DFT results

Task: estimate the r2SCAN+rVV10 result for a C atom (bonded to 3 F and C; one of 2 alike) of intact adsorbed hexafluoroacetylacetone (enol) on clean (111) surface of copper (θ = 1.14 nm⁻²).
Answer: shortest bond length C-F 1.34 Å, longest bond length C-F 1.35 Å, bond length C-C 1.52 Å and height above the adsorbate-free surface's top heavy atom 3.0 Å

Q: What does r2SCAN+rVV10 give for a C atom (in C4F6; bonded to 2 F and 2 C; one of 2 alike) of reacted octafluorocyclobutane (split into C4F6 (on Ta) and 2 × F (on Ta)) on uncovered, distorted (100) face of TaN in its cubic phase (θ = 0.65 nm⁻²) (remark: the thin slab distorts; the surface is metastable, as it has a lower form; other products may be lower)?
A: The shortest bond length C-F is 1.34 Å, the longest bond length C-F is 1.39 Å, the shortest bond length C-C is 1.49 Å, the longest bond length C-C is 1.57 Å and the height above the adsorbate-free surface's top heavy atom is 2.9 Å.

Task: estimate the r2SCAN+rVV10 result for a C atom (bonded to 3 F and C; one of 2 alike) of intact adsorbed hexafluoroacetylacetone (enol) on RuAl(110) (clean surface) (θ = 1.00 nm⁻²).
Answer: shortest bond length C-F 1.34 Å, longest bond length C-F 1.36 Å, bond length C-C 1.51 Å and height above the adsorbate-free surface's top heavy atom 3.2 Å

Q: What does r2SCAN+rVV10 give for a C atom (in C4F5; bonded to 2 F and C, and to Si of the surface; one of 2 alike) of reacted hexafluorobutadiene (split into C4F5 (on Co and Si) and F (on Si)) on clean Si-Co-Si trilayer-terminated CoSi2(111) (θ = 0.91 nm⁻²) (remark: other products may be lower)?
A: The shortest bond length C-F is 1.36 Å, the longest bond length C-F is 1.38 Å, the bond length C-C is 1.48 Å, the bond length C-Si (to the surface) is 1.95 Å and the height above the adsorbate-free surface's top heavy atom is 1.9 Å.

Task: estimate the r2SCAN+rVV10 result for a C atom (bonded to 2 F and C, and to 2 Mo of the surface) of intact adsorbed hexafluorobutadiene on clean (110) surface of molybdenum (θ = 0.89 nm⁻²) (remark: at best metastable, as a reacted form is lower).
Answer: shortest bond length C-F 1.39 Å, longest bond length C-F 1.45 Å, bond length C-C 1.43 Å, shortest bond length C-Mo (to the surface) 2.16 Å, longest bond length C-Mo (to the surface) 2.69 Å and height above the adsorbate-free surface's top heavy atom 2.0 Å

Q: What does r2SCAN+rVV10 give for a C atom (in C2F3O2; bonded to 3 F and C) of reacted CF3COOH (split into C2F3O2 (on Al) and H (on O)) on clean α-Al2O3(0001) surface (θ = 0.73 nm⁻²) (remark: other products may be lower)?
A: The shortest bond length C-F is 1.31 Å, the longest bond length C-F is 1.46 Å, the bond length C-C is 1.56 Å and the height above the adsorbate-free surface's top heavy atom is 2.9 Å.

Task: estimate the r2SCAN+rVV10 result for a C atom (in C4F6; bonded to 2 F and C) of reacted hexafluorobutadiene (turned into C5H3F6 (with CH3 from the slab, on Si)) on (101)-oriented α-cristobalite SiO2 with 4.9 × 10¹⁴ surface Si-CH3 groups/cm² (θ = 0.61 nm⁻²) (remark: other products may be lower).
Answer: shortest bond length C-F 1.31 Å, longest bond length C-F 1.32 Å, bond length C-C 1.33 Å and height above the adsorbate-free surface's top heavy atom 0.9 Å

Task: estimate the r2SCAN+rVV10 result for a C atom (bonded to 3 F, and to Ru of the surface) of intact adsorbed CF3 on bare Ru(0001) (coverage 0.99 per nm²).
Answer: shortest bond length C-F 1.33 Å, longest bond length C-F 1.42 Å, bond length C-Ru (to the surface) 2.09 Å and height above the adsorbate-free surface's top heavy atom 2.0 Å